Calculated properties

r²SCAN ΔSCF on r²SCAN+rVV10 geometries predicts that a Zr atom (in C6H18N3Zr; bonded to 3 N, and to 3 O of the surface) of the adsorbed product of the step O-H* + Zr(NMe2)4 → O-Zr(NMe2)3* + HNMe2 on hydroxylated monoclinic ZrO2(001), with 7.5 bridging OH per nm² (coverage 0.93 per nm²) (remark: its lab check passed, but had no case like this; its calibration, in a metal, may not carry over; the product may have lower forms; less sure for a transition metal in a compound) has a Zr 3d5/2 binding energy (referenced to the vacuum level of the adsorbate-free surface, calibrated to one measured line) of 185.64 eV.